First-principles data

When gaseous Zr(NH2)3⁻ (singlet, anion of: triamidozirconium) is calculated with ωB97X-D3(BJ), the Hirshfeld charge q(Zr) is -0.03 e, the lowest charge on any coordinated NH2 group from Hirshfeld population analysis is -0.33 e and the highest charge on a coordinated NH₂ group from Hirshfeld population analysis is -0.30 e.